{"formula": "reaction MoBr4(g) + 1/2 Si2H6(g) → Mo(s) + SiBr4(g) + 3/2 H2(g)", "xc": "r2SCAN+rVV10//rev-vdW-DF2", "remark": "this method missed its lab check, putting depositions too far uphill", "reaction energy (electronic) [eV]": -1.97, "reaction free energy at 200 °C with each gas at 1 bar [eV]": -2.28, "reaction free energy at 300 °C with each gas at 1 bar [eV]": -2.33, "reaction free energy at 400 °C with each gas at 1 bar [eV]": -2.39}
{"formula": "the reaction Ru(PhEt)(chd)(g) + 8 NH3(g) → Ru(s) + C6H6(g) + 8 HCN(g) + 14 H2(g)", "case": "PhEt: ethylbenzene, chd: 1,3-cyclohexadiene", "xc": "rev-vdW-DF2", "remark": "this method missed its lab check, putting depositions too far uphill", "reaction energy (electronic) [eV]": 17.20, "reaction free energy at 200 °C with each gas at 1 bar [eV]": 4.89, "reaction free energy at 300 °C with each gas at 1 bar [eV]": 3.00, "reaction free energy at 400 °C with each gas at 1 bar [eV]": 1.08}